{"compound": "HfTaC2", "space_group": "C2/m", "system": "C2/m order", "method": "rSCAN", "calculated VBM–CBM gap [eV]": 0.00}
{"compound": "PbHgSe2", "space_group": "R3m", "method": "rev-vdW-DF2", "remark": "doubtful", "m_e* [m_e]": 0.07}
{"compound": "Tl3SbTe3", "space_group": "R3m", "system": "+4.5% shear strain between [1-100] and [0001]", "method": "PBEsol0", "calculated VBM–CBM gap [eV]": 1.45}
{"compound": "Nb4GeC3", "space_group": "P-43m", "method": "DFT (PBE)", "density of electronic states g(E) within roughly 0.2 eV on either side of the Fermi level [states/eV per atom]": 0.466}
{"compound": "In2CrO6", "space_group": "P-31m", "method": "PBEsol0", "calculated E_g (direct) [eV]": 2.374}
{"compound": "α-CsCl", "space_group": "Pm-3m", "method": "DFT (LDA)", "calculated E_g (direct) [eV]": 4.989, "measured": "band gap = 8.2 eV"}
{"compound": "SrCaGaTaO6", "space_group": "I-4", "system": "+3.6% biaxial strain in the (001) plane, other dimensions held", "method": "DFT (PBEsol)", "strain energy per atom [meV atom⁻¹]": 30.95, "average in-plane stress (tensile positive) [GPa]": 10.95}
{"compound": "CsKH6SnO6", "space_group": "R3", "system": "+3% biaxial strain in the (0001) plane", "method": "DFT (PBE)", "remark": "doubtful", "harmonic mean of the directional hole effective masses [m_e]": 3.281}
{"compound": "ordered Zn0.5Cd0.5S", "space_group": "P4/mmm", "method": "PET-MAD-S 1.6 (machine-learned potential)", "remark": "without LO-TO splitting", "ω_max(Γ) [cm⁻¹]": 306}
{"compound": "Ni5Cu3Al4", "space_group": "P3m1", "system": "at 15 GPa", "method": "DFT (PBEsol)", "calculated VBM–CBM gap [eV]": 0.00}
{"compound": "rutile MgF2", "space_group": "P42/mnm", "system": "+1.6% uniaxial strain along [110], other dimensions held", "method": "vdW-DF-C09", "harmonic mean of the directional hole effective masses [m_e]": 3.140, "strain energy per atom [meV atom⁻¹]": 1.859, "σ (uniaxial, tension positive) [GPa]": 3.238}
{"compound": "Ni2InSb", "space_group": "Pmma", "method": "PET-OMat-S (machine-learned potential)", "remark": "without LO-TO splitting", "ω_max(Γ) [cm⁻¹]": 254}